* CaCrF6 (space group Fm-3m): r2SCAN+U formation energy per atom -3.26 eV per atom
* RhPt2Al3 (space group P4/mmm): r2SCAN meta-GGA n(Rh 4d) per atom summed over filled states 8.5, centroid of the occupied Rh 4d PDOS (E_F = 0) -3.52 eV, n(Pt 5d) per atom summed over filled states 9.1, centroid of the occupied Pt 5d PDOS (E_F = 0) -4.55 eV, n(Al 3p) per atom summed over filled states 2.2, centroid of the occupied Al 3p PDOS (E_F = 0) -5.20 eV
* Ti2Pt9Ga (space group P4/mmm): r2SCAN meta-GGA formation energy per atom -0.80 eV per atom
* Ti6GaAl5 (space group P2/m): r2SCAN meta-GGA average atomic basin volume of titanium from Bader analysis 12.8 Å^3, average atomic basin volume of gallium from Bader analysis 21.7 Å^3, average atomic basin volume of aluminum from Bader analysis 18.7 Å^3
* K2Pt(OH)6 (space group P-3): HSE06 hybrid DFT theoretical VBM–CBM gap 4.54 eV
* LaZrO2N (space group Pnma): r2SCAN meta-GGA shortest Zr–O bond length 2.12 Å, shortest Zr–N bond length 2.17 Å, shortest La–N bond length 2.41 Å
* Ba2Au3In5 (space group Ibam): r2SCAN meta-GGA shortest Au–In bond length 2.76 Å, shortest Ba–In bond length 3.58 Å
* Zn7Ga3 (space group P-1): r2SCAN meta-GGA ratio of absorption cross-section to particle volume for a small sphere suspended in water at wavelengths of 400 to 700 nm 6.0 μm²/μm³, ratio of absorption cross-section to particle volume for a small sphere suspended in water at wavelengths of 700 to 1350 nm 2.0 μm²/μm³
* Sr2CuPtO6 (space group I4/m): r2SCAN+U average Sr Bader charge 1.64 e, average Cu Bader charge 1.28 e, average Pt Bader charge 1.91 e, average O Bader charge -1.08 e
* NbMnP2 (space group Pnma): r2SCAN meta-GGA average Nb Bader charge 1.34 e, average Mn Bader charge 0.71 e, average P Bader charge -1.02 e
* Eu3Gd(PO4)4 (space group Cm): r2SCAN meta-GGA hole effective mass along the b axis 26 mₑ, m_h* at 3° from [101] 26 mₑ
* Tl3Mg2PaSe6 (space group C2/m): r2SCAN+rVV10 n(Tl 6s) per atom summed over filled states 1.9, Tl 6s-band center vs. VBM (occupied states) -4.47 eV, n(Tl 6p) per atom summed over filled states 1.0, n(Pa 6d) per atom summed over filled states 2.8, n(Pa 5f) per atom summed over filled states 1.7, Pa 5f-band center vs. VBM (occupied states) -1.26 eV
* KMgVBr6 (space group C2/c): r2SCAN+U+rVV10 electron m* (∥ a) 4.4 mₑ, electron effective mass along b 8.1 mₑ
* LaNi3In2 (space group P-62m): r2SCAN meta-GGA atomic volume 18.0 Å3/atom
* Ta4InC3 (space group P6_3/mmc): r2SCAN meta-GGA plasma frequency 3.39 eV, root-mean-square Fermi velocity 4.14 ×10⁵ m/s, interconnect figure of merit ρλ 19.8 ×10⁻¹⁶ Ω m², ħω_p,min 2.50 eV, plasma frequency along the direction where it is highest 3.76 eV, figure of merit ρλ along the optimal transport axis 16.3 ×10⁻¹⁶ Ω m²
* Zn3GeTe2F6 (space group C2): r2SCAN meta-GGA shear modulus μ 21.6 GPa, Young's modulus 55.7 GPa, transverse contraction ratio 0.29, D_calc 5.19 g/cm^3, bulk modulus −V(∂P/∂V) 40.6 GPa, universal anisotropy 0.90
* Pd9Ga2Sb (space group P4/mmm): r2SCAN meta-GGA resistivity–mean free path product along the worst axis 15.8 ×10⁻¹⁶ Ω m²
* La8Bi4AsTe3 (space group R-3m): r2SCAN+rVV10 DOS at the Fermi level 0.43 per eV per atom
* Sc3Co4Al (space group Pmmm): r2SCAN meta-GGA resistivity–mean free path product along the worst axis 35.7 ×10⁻¹⁶ Ω m²
* Mg2Cu3Ge2 (space group C2/m): r2SCAN meta-GGA n(Cu 3d) per atom summed over filled states 9.8, centroid of the occupied Cu 3d PDOS (E_F = 0) -3.60 eV, n(Ge 4s) per atom summed over filled states 1.7, centroid of the occupied Ge 4s PDOS (E_F = 0) -9.01 eV, n(Ge 4p) per atom summed over filled states 3.8, centroid of the occupied Ge 4p PDOS (E_F = 0) -3.61 eV
* BaSrCdAsP (space group Cmc2_1): r2SCAN+rVV10 theoretical lowest direct bandgap 1.14 eV
* Au9Sn (space group C2/m): r2SCAN meta-GGA formation energy per atom 0.01 eV per atom
* Ni3(AsO4)2 (space group Cmce): r2SCAN+U electron effective mass along b 0.37 mₑ, electron m* (∥ a) 0.39 mₑ, effective mass of electrons along the crystallographic c axis 0.40 mₑ
* GdYbSe3 (space group Cmcm): r2SCAN+rVV10 n(Se 4p) per atom summed over filled states 4.6, centroid of the occupied Se 4p PDOS (E_F = 0) -2.05 eV